First-principles data

The neutral fluorine interstitial (F(i)) in KInS2 (#166) (28-atom host supercell) was studied in PBE, where its net spin moment of the cell equals 1 μB and its largest spin moment on one atom equals 0.056 μB.
An antimony-on-sulfur substitution (Sb(S)) (site 3 of 3) in ZrTiS3Se (#156) (substituted fraction x = 1/12) was studied in vdW-DF-cx (remark: doubtful), where its net spin moment of the cell equals 0.273 μB and its largest spin moment on one atom equals 0.060 μB.
Within PBEsol+D3(BJ), Cd substituting for Li in KLiSe (P4/nmm) (1 in 16) (remark: doubtful: the moment doesn't fit the electron count, so bands are partly filled on this k-mesh) is found to have a net spin moment of the cell of 0.749 μB and a largest spin moment on one atom of 0.099 μB.
Within HSE06+D3(BJ), a neutral missing arsenic atom (v(As)) in Ga3P2As (#115) (24-atom host supercell) (remark: doubtful) is found to have a net spin moment of the cell of 0.000 μB and a largest spin moment on one atom of 0.000 μB.
Within LDA, In substituting for Zn (next to 4 Se) in MgZn3S2Se2 (P3m1) (1 in 12) (remark: doubtful: the moment doesn't fit the electron count, so bands are partly filled on this k-mesh) is found to have a net spin moment of the cell of 0.653 μB and a largest spin moment on one atom of 0.104 μB.
Within PBE, a nitrogen-on-oxygen substitution (N(O)) (2-fold site) in Al2H3P3O9 (#176) (substituted fraction x = 1/18) is found to have a net spin moment of the cell of 1 μB and a largest spin moment on one atom of 0.473 μB.
Within PBE, Ti substituting for Al in InAlO3 (R32) (1 in 8) (remark: doubtful) is found to have a net spin moment of the cell of 0.481 μB and a largest spin moment on one atom of 0.445 μB.
Within RPBE, an indium-on-tin substitution (In(Sn)) (site 2 of 2) in MgCdSn2O6 (#146) (doped with 25% indium) (remark: doubtful) is found to have a net spin moment of the cell of 1 μB and a largest spin moment on one atom of 0.132 μB.
A neutral missing lead atom (v(Pb)) in rock-salt lead selenide (#225) (32-atom host supercell) was studied in PBE, where its net spin moment of the cell equals 0.003 μB and its largest spin moment on one atom equals 0.000 μB.
Within PBEsol, a neutral F vacancy in cubic BaF2 (Fm-3m) (24-atom cell) is found to have a net spin moment of the cell of 1 μB and a largest spin moment on one atom of 0.048 μB.
Within r2SCAN, a neutral missing tungsten atom (v(W)) (next to 6 S) in WSSe (#187) (24-atom host supercell) (remark: doubtful: the moment doesn't fit the electron count, so bands are partly filled on this k-mesh) is found to have a net spin moment of the cell of 1.44 μB and a largest spin moment on one atom of 0.112 μB.
Within PBE+rVV10L+U, MoWHO5 (#44) (distant pair) (remark: doubtful: a missing or small moment may come from starting with too little spin, or none) is found to have a net spin moment of the cell of 0.480 μB.
Within r2SCAN, a neutral Mo-on-S antisite (site 3 of 3) in Mo2S3Se (P3m1) (24-atom cell) (remark: doubtful) is found to have a net spin moment of the cell of 2 μB and a largest spin moment on one atom of 1.839 μB.
A scandium-on-zirconium substitution (Sc(Zr)) (site 2 of 2) in HfZr3O8 (#25) (substituted fraction x = 1/6) was studied in PBEsol (remark: doubtful), where its net spin moment of the cell equals 0.333 μB and its largest spin moment on one atom equals 0.035 μB.
Within PBEsol+D3(BJ), a bromine-on-sulfur substitution (Br(S)) in Ga4TeSe2S (#156) (substituted fraction x = 1/4) (remark: doubtful) is found to have a net spin moment of the cell of 0.445 μB and a largest spin moment on one atom of 0.023 μB.
Within r²SCAN+rVV10, neutral molybdenum on the tellurium site (Mo(Te)) in WMoS2Te2 (#187) (24-atom supercell, -1.6% in-plane biaxial strain, (0001)-oriented in the ordered crystal's frame) (remark: doubtful: the moment doesn't fit the electron count, so bands are partly filled on this k-mesh) is found to have a net spin moment of the cell of 1.692 μB and a largest spin moment on one atom of 1.040 μB.